Calculated properties

Crystal, Symmetry, Theory, Remark, Electron band mass [m₀]
SrGeH₆, "R3̄m, #166", r²SCAN, -, 0.29
C₁₀H₄Cl₂N₂S, "P1̄, #2", r²SCAN, doubtful, 3.09